DFT results

ordered K1.5Rb0.5CuSb (space group Pm, No. 6)
functional: DFT (r2SCAN)
ΔEf: -0.40 eV atom⁻¹

BaSr2Hf3O9 (space group P4/mmm, No. 123)
functional: DFT-LDA
remark: doubtful: it includes the strain energy of another functional's geometry
ΔEf: -3.68 eV atom⁻¹